Computed values

| Crystal | Symmetry | System | expt. | Method | Remark | Result |
|---|---|---|---|---|---|---|
| tetragonal C5SnN8 | I-4, no. 82 | at a pressure of 3 GPa | - | PBE0@PBE | - | calculated smallest direct gap 2.983 eV |
| trigonal Pb8C7Ge | P3m1, no. 156 | - | - | rev-vdW-DF2 | - | volume 20.3 Å³ per atom |
| TiN (titanium nitride) | - | under biaxial strain of +1.5% in the (110) plane, other dimensions fixed | - | PET-OMat-S (machine-learned potential) | - | energy relative to the unstrained cell 8.680 meV/atom; mean in-plane stress, positive in tension 9.252 GPa |
| tetragonal Ba2FeNbO6 (barium iron niobium oxide) | P4/mmm, no. 123 | (001) plane strained biaxially by +3% | - | LDA+U | not the ground state | volume 13.6 Å³ per atom |
| rhombohedral Zr-Ag compound ZrAg | R-3m, no. 166 | - | - | EAM (force field) | - | elastic Debye temperature 228.3 K |
| Hf2ZrNbO8 | Pmm2 | - | - | DFT-PBEsol | - | lattice constant a 3.562 Å; lattice constant b 7.120 Å; lattice constant c 5.102 Å; density 8.587 g/cm³; mean distance to the nearest neighbour 2.056 Å; shortest distance from Nb to its first shell of neighbours 2.028 Å |
| orthorhombic Mo3WS8 (molybdenum tungsten sulfide) | Pmm2, no. 25 | (010) plane strained biaxially by +0.8% | - | rev-vdW-DF2 | doubtful | mean electron mass 0.71 electron masses |
| ZnSiN2 | R3m | - | - | PBE+D3(BJ) | - | volume 10.5 Å³ per atom |
| rhombohedral Li2TaNbO6 (lithium tantalum niobium oxide) | R3, no. 146 | - | - | DFT-r2SCAN | doubtful | mean electron mass 1.30 electron masses |
| trigonal In3Ga5P8 (indium gallium phosphide) | P3m1, no. 156 | - | - | GFN1-xTB (tight binding) | without LO-TO splitting | top optical phonon 379 cm⁻¹ |
| monoclinic WO3 | P21/c, no. 14 | - | electron mass = 0.9 m_e (298 K, approximate value) | DFT-PBE | doubtful | mean electron mass 0.35 electron masses |
| tetragonal Pb2NbTiO6 (lead niobium titanium oxide) | P4/mmm, no. 123 | - | - | MACE-MPA-0 (machine-learned potential) | - | volume 13.3 Å³ per atom |